First-principles data

Q: What does LAK on r²SCAN geometries give for an In atom (neighbours O at 2.10, 2.11 and 2.19 Å; nearest metal Ga at 3.35 Å; 2.1 Å from the defect) with the most spin in its sphere at an O vacancy holding one H (charge 0; as H on metal; the missing O was bonded to 2 In and 1 Zn; nearest metals In at 2.1 Å, Zn at 2.2 Å, In at 2.4 Å, Ga at 3.1 Å and Ga at 3.8 Å) in low-density a-InGaZnO4 (ρ = 4.75 g/cm³) (remark: a learned potential made the glass; it may ionize in a larger cell; this form is never the stable one in HSE06)?
A: The spin-up minus spin-down s-electron count in the atomic PAW sphere is 0.220 electrons, the p-electron spin moment of the atom within its PAW sphere is 0.075 electrons and the d component of the site-projected spin magnetisation (PAW sphere) is -0.007 electrons.

Task: estimate the LAK on r²SCAN geometries result for a Zn atom (neighbours O at 2.01, 2.01, 2.01 and 2.01 Å; nearest metal Zn at 2.72 Å; 6.38 Å from the defect) at an O vacancy holding one H (charge 0; as H on metal; the missing O was bonded to 2 Ga and 1 Zn; nearest metals Ga at 1.8 Å, Ga at 1.9 Å, Zn at 3.3 Å, Ga at 3.3 Å and Ga at 3.3 Å) in amorphous Ga-Zn-O with Ga:Zn = 2:1 (remark: a learned potential made the glass; the structure isn't a minimum in HSE06; it may ionize in a larger cell; this form is never the stable one in HSE06).
Answer: spin-up minus spin-down s-electron count in the atomic PAW sphere 0.005 electrons, p-electron spin moment of the atom within its PAW sphere 0.002 electrons and d component of the site-projected spin magnetisation (PAW sphere) 0.000 electrons